DFT results

crystal; symmetry; theory; calculated band gap Eg [eV]
Cm₆WO₁₂; R3̄; HSE06; 3.36
Ta₂ZrN₄; Cmcm; HSE06; 0.00
V₃PdS₆; P1̄; HSE06; 0.00
Rb3RuF6; P-1; HSE06; 2.74